DFT results

| Formula | Space group | Case | Theory | Electron work function [eV] |
|---|---|---|---|---|
| V5Si3N (0001) surface | P63/mcm, hexagonal | - | DFT (r2SCAN) | 3.73 |
| Hf4CuSi4 (20-1) surface | C2/m, monoclinic | - | DFT (r2SCAN) | 4.34 |
| LuIrPtSi2 (101) surface | P4/nmm, tetragonal | - | DFT (r2SCAN) | 3.93 |
| Fe2Co3 | I4/mmm | (110) surface | DFT (r2SCAN) | 4.89 |
| Ti3Pd2 | I4/mmm | (105) surface | DFT (r2SCAN) | 4.13 |
| YFe2Al (01-15) surface | R-3m, rhombohedral | - | DFT (r2SCAN) | 3.36 |
| SrAg3Sb2 | C2/m | (001) surface | DFT (r2SCAN) | 3.21 |
| Sr2Cu6P5 (105) surface | I4/mmm, tetragonal | - | DFT-PBEsol | 4.19 |
| Ni4Ir | I4/m | (121) surface | DFT (r2SCAN) | 5.06 |
| MgCd | Pmma | (001) surface | DFT (r2SCAN) | 3.95 |
| CaNi2As2 | I4/mmm | (105) surface, no spin | DFT (r2SCAN) | 3.50 |
| Ta5Ga3 (102) surface | I4/mcm, tetragonal | - | DFT (r2SCAN) | 4.41 |
| Sc5Se2 | C2/c | (010) surface | DFT (r2SCAN) | 3.44 |
| SrAu2Cd5 | Immm | (103) surface | DFT (r2SCAN) | 3.70 |
| Sc4TiNi5 (105) surface | P4/mmm, tetragonal | non-spin-polarized | DFT (r2SCAN) | 3.63 |
| Ca2Cd3Sn6 (151) surface | Cmcm, orthorhombic | - | DFT (r2SCAN) | 3.95 |